[r²SCAN+rVV10] KSbS₂ in C2/c, No. 15, (001) surface plane (remark: perhaps lowered by a distortion): surface energy per unit area = 0.27 J m⁻²
[r²SCAN, for the best-conducting or the mean polarisation] CaTb₃Sc₄Te₈ (calcium terbium scandium telluride) in R-3m, No. 166 (remark: above a zero of ε1 at 2.03 eV that is too damped to count): ħω_p of the lowest plasmon (most conductive polarisation or polarisation average) = 16.14 eV
[r2SCAN meta-GGA] ZnSn₂Cl₆ (zinc tin chloride) in P-1, No. 2: K0 = 14 GPa
[r2SCAN meta-GGA] indium monosulfide in Fm-3m, No. 225: G = 14 GPa, E = 39 GPa
[r²SCAN+rVV10] HgSbF₆ in P-1, No. 2: cell volume per atom = 15.6 Å^3/atom
[HSE06 hybrid DFT] LaN in F-43m: magnetic moment = 0.00 μ_B/atom
[HSEsol] WAlAs (tungsten aluminum arsenide) in Fdd2, No. 43: crystallographic density Dx = 10.93 g cm⁻³, formation energy ΔEcp relative to the most competing phases = 336 meV per atom
[Boltzmann equation in PET-OMat, on a structure that the potential relaxed and DFT didn't] Sr₄HgMn₂O₉ (strontium mercury manganese oxide) in P321, No. 150, temperature: 300: wave-like tunneling fraction of κL at 300 K from the Boltzmann transport equation with a machine learning potential = 38.58 %, four-phonon scattering fraction for heat-carrying phonons at 300 K (BTE, MLIP) = 8.9 %, phonon mean-free-path at a normalised accumulated thermal conductivity of 0.5 at 300 K (Peierls–Boltzmann equation, ML interatomic potential) = 7.6 nm, a-axis lattice thermal conductivity at 300 K (BTE, machine-learned potential) = 0.95 W m-1 K-1, bb component of the lattice thermal conductivity tensor at 300 K (BTE with MLIP force constants) = 0.95 W m-1 K-1, c-axis phonon thermal conductivity κph at T = 300 K (Boltzmann transport equation, MLFF) = 2.24 W m-1 K-1